Calculated properties

[r2SCAN] YB (Cmcm): average volume per atom = 18.5 A^3/atom
[r2SCAN] SrMg5Ge3 (P63/m): average volume per atom = 22.2 A^3/atom
[r2SCAN+U] rhombohedral LiCrTc2O6 (R3): average volume per atom = 10.3 A^3/atom
[r2SCAN+rVV10] triclinic BiGeSe4 (P-1): average volume per atom = 30.0 A^3/atom
[r2SCAN+rVV10] trigonal PdCrSe3 (P3): average volume per atom = 20.1 A^3/atom
[optB86b-vdW] rhombohedral InSnTe (R-3m): average volume per atom = 36.3 A^3/atom
[r2SCAN+U+rVV10] monoclinic TiAsO3 (C2/c): average volume per atom = 12.6 A^3/atom
[BEEF-vdW] PdPtZn2 (I4/mmm): average volume per atom = 14.8 A^3/atom